First-principles data

α-cristobalite SiO2(101) with 4.9 single silanols per nm², reaction La-O-H* + Ti(OMe)4 → La-O-Ti(OMe)3* + MeOH (next cycle's ligand exchange; following O-H* + LaCp3 → O-La(C5H5)2* + CpH and then O-La(C5H5)2* + H2O → O-La(C5H5)(OH)* + CpH and then O-La(C5H5)(OH)* + H2O → O-La(OH)2* + CpH; the grafted La is bonded to two O and two OH of the surface), 1.63 nm² cell by HSE06-D3(BJ)//r²SCAN+rVV10 (remark: the starting surface has a lower form) => theoretical electronic gap of the thin slab model with its surface states prior to the reaction step 6.73 eV, E_HOMO − E_vac of the slab before the reaction step -7.96 eV, E_LUMO − E_vac of the slab before reaction -1.23 eV, theoretical band gap E_g of the thin slab with surface states at the transition-state geometry 5.83 eV, theoretical E_LUMO − E_HOMO of the thin slab after the step (surface states counted, any volatile product removed) 6.26 eV, top of the slab's occupied states referenced to vacuum after the step once any gaseous product has left -7.47 eV